First-principles data

Within r2SCAN+D3(BJ), CN2OSe2 [P2_12_12_1] is found to have an a of 4.427 angstrom, a b lattice parameter of 9.123 angstrom, a length of lattice vector c of 10.79 angstrom, a ρ of 3.262 g/cc and an average nearest-neighbor distance of 1.530 angstrom.

Within EV93, Ag3CoSc4 [P4/mmm] is found to have a theoretical E_gap of 0.0 eV.